Simulation summary

- CuZrTiS4 (Imma): DFT-HSE06 calculated minimum direct band gap 0.49 eV
- V3SI3Br4 (Cm, #8): r2SCAN+U+rVV10 sulfur electric field gradient (Vzz) -2.11 ×10²¹ V/m², electric field gradient asymmetry η at the sulfur nucleus 0.41, modulus of the sulfur nuclear quadrupole coupling e²Qq/h 3.54 MHz, position of the highest-frequency peak in the sulfur NQR spectrum 1.82 MHz